First-principles data

According to DFT-LDA, a (010) slab of CoFe (approx. thickness: 12 Å, orientation: {110} (parent cubic basis), substitution: Mo for outermost Fe) has a workfunction of 4.57 eV.
At the DFT (PBEsol) level, a Cu5Zn2(11-20) slab in No. 166 (3.9 Å slab) shows a workfunction of 3.79 eV.